Simulation summary

Compound & System & Functional & ∫(ρ↑ − ρ↓) dV over the atom's Voronoi cell [electrons] \\
\hline
Si & Ti$_\text{i}$, charge +2, spin 1, about C3v symmetry, nucleus: Si with 4 Si at 2.34 to 2.36 Å, 4.82 Å from the atom with the most spin, mean of 3 alike & DD-PBE0 on HSE06 geometries & 0.011 \\